Computed values

Hf$_{3}$SnO$_{8}$ [#12]
functional: DFT (PBEsol)
lowest optical phonon at the zone centre (negative if imaginary): 77.24 cm⁻¹

LuInSe2 [R-3m]
functional: AK13
mean electron mass: 0.76 m_e

Pd$_{2}$In$_{3}$ [#164], -2% uniaxial strain parallel to [11$\bar{2}$0]
functional: DFT (PBEsol)
lowest optical phonon at the zone centre (negative if imaginary): 91.76 cm⁻¹

Ba$_{3}$Al$_{2}$MoO$_{9}$ [#164], under 4 GPa
functional: B3LYP+SOC
volume: 12.3 Å³/atom

barium carbonate [#160], biaxial ε$_{∥}$ = -0.5%, (0001) plane
functional: hybrid DFT (HSE06)
strain normal to the (0001) plane: 0.816 %

CoNi2Pt3Cu6 [C2/m]
functional: DFT (PBEsol)
bulk modulus: 211 GPa

In$_{2}$PAs [#160], biaxial ε$_{∥}$ = +3%, (0001) plane
functional: PET-OMat-S (machine-learned potential)
remark: without LO-TO splitting
top optical phonon: 293 cm-1

CsRb2Ir3S6 [Cm], +1% biaxial strain in the (001) plane
functional: DFT (PBEsol)
volume: 21.3 Å³/atom